Simulation summary

PBEsol on HSE06 geometries run on baddeleyite-type hafnium oxide, Si_Hf–Ta_Hf center, q = 0, S = 1/2, approximately C1 symmetry finished: sum of Hf atomic spin populations = 0.06 electrons, sum of O atomic spin populations = 0.36 electrons, sum of Si atomic spin populations = 0.55 electrons, sum of Ta atomic spin populations = 0.02 electrons
DFT (r2SCAN) run on excess Co atom in non-crystalline La2Hf2O7, net charge 0, mean of the cells (remark: not checked against measurements; a learned potential made the glass) finished: ΔE‡ for 10 Å migration from the lowest-energy site = 1.38 eV
DFT (r2SCAN) run on amorphous Ga-Zn oxide (Ga:Zn = 2:1), Ga atom (bonded to 5 O; 3.29 Å from the defect) at an O vacancy holding one H (charge -1; as H on metal; the missing O was bonded to 2 Ga and 1 Zn; nearest metals Ga at 1.7 Å, Zn at 2.0 Å, Ga at 2.5 Å, Zn at 3.0 Å and Ga at 3.1 Å) (remark: such values missed their lab check; a learned potential made the glass; metals trap two of the electrons) finished: ⁷¹Ga quadrupolar coupling constant C_Q = 10.7 MHz, electric field gradient asymmetry parameter = 0.80
r2SCAN ΔSCF on HSE06 geometries run on amorphous InGaZnO4 with an amorphous HfO2 overlayer, Hf atom (bonded to 7 O at 1.93 to 2.40 Å; bonded to the added O; 3.9 Å into the amorphous HfO2 from the interface) at interstitial O (charge +1; spin moment 1 μB; 4.2 Å into the amorphous HfO2 from the interface) in a stack (remark: atoms' shifts narrowly missed their lab check; one small model of the interface; the mean of any spin-split line; includes a wider rearrangement of the stack; atoms move off their sites; the frozen core made Hf's shifts 21% too large in test molecules) finished: Hf 4f core-level shift relative to the same atom in the defect-free structure = -0.29 eV
DFT (r2SCAN) run on amorphous indium-zinc oxide (2:1 In:Zn), In atom (bonded to 5 O; to 6 O without the defect; 2.98 Å from the defect) at interstitial H (charge -1; as H on metal; nearest metals In at 1.8 Å, In at 1.9 Å, Zn at 2.9 Å, In at 3.0 Å and In at 3.2 Å) (remark: not checked against measurements; a learned potential made the glass; usually not the lowest form at this charge; without the cell's charged background, about 0.2 eV higher per unit of positive charge; with the core hole its sign may differ) finished: initial-state ΔBE(In 1s) vs. the In mean in the defect-free film = 0.25 eV, initial-state ΔBE(In 1s) vs. the same atom without the defect = 0.13 eV
DFT-PBEsol run on single rhenium atom on the (111) face of palladium (remark: functionals disagree on its spin) finished: nearest-neighbor Pd distance at the saddle point of the minimum-barrier hop = 2.29 angstrom, Δz from the clean surface's topmost atom, at the saddle point of the hop with the lowest activation energy = 1.48 angstrom, net Bader charge at the saddle point of the lowest-energy hopping path = 0.52 e, adatom local spin magnetic moment, magnitude, by Hirshfeld analysis at the saddle of the minimum-barrier hop = 1.44 μ_B
DFT (r2SCAN) run on α-Ga2O3 (R-3c) with 1.56 at.% of the Ga sublattice occupied by Mo (6.5×10^20 cm^-3), neutral dopants arranged periodically, fixed undoped r2SCAN cell, without spin-orbit interaction (remark: not checked against measurements) finished: band center of the minority-spin Mo d impurity band in the conduction band relative to E_VBM = 5.63 eV, E_min − E_VBM of the minority-spin Mo d level in the conduction band = 5.52 eV, top of the minority-spin Mo d-derived conduction-band states, measured from the valence band maximum = 5.76 eV, electron occupancy of the spin-down (minority) Mo d level in the conduction band = 0.0 %, fraction of the minority-spin Mo d conduction-band state localized on Mo = 71 %
r2SCAN+rVV10//rev-vdW-DF2 run on *Al(C2H5)2Cl → *Al(C2H5)2 + *Cl on the Al/Ru-terminated RuAl(110) facet (remark: this method puts whole depositions too far uphill; the slab's lower magnetic state isn't used) finished: ΔE of reaction with adsorbates at infinite separation = 0.16 eV
r2SCAN with semicore states run on a-In–Ga–Zn–O with cation ratio In:Ga:Zn = 10:1:1, In atom (bonded to 5 O at 2.11 to 2.26 Å), non-defective cell, melt-quench realization 5 (remark: such values missed their lab check, which had only other elements; a learned potential made the glass) finished: ¹¹⁵In quadrupolar coupling constant C_Q = 168 MHz
PBEsol on HSE06 geometries run on hexagonal lanthanum oxide, Si_La, charge 0, spin 1/2, about Cs symmetry, nucleus: La with 7 O at 2.33 to 2.84 Å, 3.8 Å from the atom with the most spin (remark: hardly checked against measurements for such a metal; this charge is never the stable one; probably depends on the cell's size; the orbital term is left out, and may be large; the isotropic part lacks core polarization) finished: ¹³⁹La isotropic hyperfine coupling constant = 62.4 MHz, anisotropic HF constant b of ¹³⁹La (defined by A∥ = a + 2b) = 5.66 MHz
rev-vdW-DF2 run on clean Ti(0001), ordered monolayer of the carboxylic acid C11H5F17O2 (R-COOH → RCOO* + ½ H2, R = 1H,1H,2H,2H-perfluorodecyl) (remark: this kind of calculation missed its lab check; r2SCAN+rVV10's magnetism here may be an artefact; at one density or more, a carboxylate has bent over, and binds through its carbon too; at one density or more, without spin, though the layer may be magnetic) finished: energetically most favorable coverage on a per-molecule basis (out of 2.25, 2.69 and 3.37) = 2.69 molecules/nm²
RPBE//rev-vdW-DF2 run on conversion of surface-bound cyclo[C(CH3)(SiI)CHCHCHCH] to surface-bound cyclo[C(CH3)(Si)CHCHCHCH] and one iodine adatom on the scandium/silicon-terminated (010) face of ScSi (cell edges c < a < b) (remark: the top lies below the separated reactants or products) finished: activation energy from the adsorbed reactant = -0.02 eV
r2SCAN+rVV10 run on rock salt AlN with Mg on 4.17% of the cation sites and Ge on 4.17% of the cation sites, stress-free, one quasi-random Al44Mg2Ge2N48 cell finished: average AIM (Bader) charge of Al = 2.54 e, average AIM (Bader) charge of Ge = 2.20 e, average AIM (Bader) charge of Mg = 1.71 e, average AIM (Bader) charge of N = -2.50 e
CCSD(T)//ωB97X-D3(BJ) run on gas-phase ion-pair formation e⁻ + MgCp(iPr) → Mg(iPr)⁺ + Cp⁻ + e⁻ (remark: not checked against measurements) finished: 0 K thermochemical threshold energy = 8.13 eV
LAK on r2SCAN geometries run on a-In–Ga–Zn–O with cation ratio In:Ga:Zn = 2:1:1, Zn atom (bonded to 3 O and 1 H; to 4 O without the defect; 1.99 Å from the defect) at an O vacancy holding two H (charge +2; as one H on metal and a hydroxyl; the missing O was bonded to 1 In, 2 Ga and 1 Zn; nearest metals Ga at 1.7 Å, Zn at 2.0 Å, In at 2.2 Å, Ga at 2.9 Å and In at 3.8 Å) (remark: such values missed their lab check; a learned potential made the glass) finished: ⁶⁷Zn NMR quadrupolar coupling parameter C_Q = 38.3 MHz
DFT-PBEsol run on α-cristobalite SiO2(101) slab bearing 4.9 single silanols (≡Si-OH) per square nanometer of surface, band of the rock of CH3 bonded to C (mixed with the C-O stretch of O bonded to Al and C; the 2nd highest in wavenumber of 3 such; one mode per cell) at the reacting site after the step O-SiMe3* + AlMe2(OiPr) → O-AlMe(OiPr)* + SiMe4 (earlier: SiMe3(NMe2) binds at O-H and loses NMe2 as HNMe2), 1.6 nm² supercell (remark: not checked against measurements; the product may have lower forms) finished: integrated IR absorption intensity per cell, polarised along the surface normal = 98 km/mol